Computed values

When hexagonal antiperovskite Ba3NSb is calculated with MS2, the calculated smallest valence-to-conduction band gap at the same k-point is 0.977 eV.

When In3PAsSb [Cm] is calculated with optB88-vdW, the volume per atom is 31.0 Å^3/atom.